DFT results

formula, symmetry, system, method, density of states within about 0.4 eV of the Fermi energy [states/eV per atom]
PtZrSi2, Pmma, "neutral vacant platinum site, calculated in a cell of 32 atoms", PBE, 0.498